crystal & space group & case & functional & remark & result \\
\hline
4H-SiC & P6$_{3}$mc & substitutional Au on the C site, on the 2b site with 4 Si neighbours at a mean 1.88 Å & hybrid DFT (HSE06) & a further charge may be stable & most positive stable charge state 3 e; q$_{min}$ (lowest stable charge state) -1 e \\
2H-MoS$_{2}$ & P6$_{3}$/mmc & C interstitial & hybrid DFT (HSE06) & a lower state may be missing; this method missed its lab check & most positive stable charge state 0.00 e \\